MACE-MPA-0 (machine-learned potential) predicts that Ag2SrO2 (space group P-3m1) has a formation energy per atom of -1.16 eV/atom.
r2SCAN meta-GGA gives Hg3MgS2Se2 (space group Cmm2) (remark: doubtful: two programs disagree under PBEsol) an optical constant k at λ = 589 nm of 0.456.
r2SCAN meta-GGA gives Ti3C2O (space group C2/m) a lattice constant a of 5.275 Å, a cell parameter along the b axis of 9.125 Å, a cell parameter along the c axis of 5.298 Å, a mass density of 5.073 g/cc, a mean nearest-neighbour (NN) spacing of 2.116 Å and a lattice parameter β (conventional cell) of 109.5 deg.
PET-MAD-S 1.6 (machine-learned potential) predicts that Hg2MgSSe2 (space group P-3m1) has an elastic constant C11 of 90.23 GPa, an elastic constant C12 of 53.39 GPa, an elastic constant C13 of 46.82 GPa, an elastic constant C33 of 98.84 GPa and an elastic constant C44 of -18.90 GPa.
r2SCAN meta-GGA gives monoclinic ZnMgO2 (space group C2/m) (at 4 GPa) a lattice constant a of 19.51 Å, a cell parameter along the b axis of 2.976 Å, a cell parameter along the c axis of 5.150 Å, a mass density of 5.425 g/cc, a mean nearest-neighbour (NN) spacing of 2.091 Å and a min. Zn–1NN distance of 2.108 Å.
MGGAC gives tetragonal GeHf4C4Sn (space group I-4) (on the lattice of GeTa4C4Sn) a computed E_g^dir of 0.895 eV.
DFT (PBEsol) predicts that trigonal KRbGeF6 (space group P312) has a K_0 of 20 GPa.
DFT (PBEsol) gives orthorhombic Ni3Co3PtMn (space group Amm2) (+0.5% biaxial strain in the (010) plane) a V/N of 11.4 Å³/atom.
DFT (PBEsol) gives PdAu5Cu4 (space group Cmmm) a V/N of 14.5 Å³/atom.
PET-OMat-S (machine-learned potential) predicts that rhombohedral Nb5C4N (space group R-3m) has a K_0 of 280 GPa.
r2SCAN+rVV10 gives monoclinic Ge2BiSb3Te8 (space group Pm) a formation energy per atom of -0.12 eV/atom.
GAM gives rock-salt TlCl (+1% biaxial strain in the (110) plane) an ε(0) of 21.3. Experiment gives unstrained TlCl (cubic, Pm-3m) a static permittivity of 31.9 (at 2 MHz).
optB88-vdW predicts that trigonal ZrNb2SeTe5 (space group P3m1) has a density of states within about 0.2 eV of the Fermi energy of 0.672 states/eV per atom.
DFT (PBEsol) gives tetragonal Fe4N3 (space group I4/mmm) (spins alternating (110) planes) a mass density of 7.453 g/cc and a mean nearest-neighbour (NN) spacing of 1.934 Å.
WC predicts that Fe2Co (space group P-3m1) (+2.4% biaxial strain in the (0001) plane) has a computed electronic band gap of 0.00 eV.
SevenNet-l3i5 (machine-learned potential) predicts that orthorhombic Al5Ni6Si (space group Cmmm) has a formation energy per atom of -0.64 eV/atom.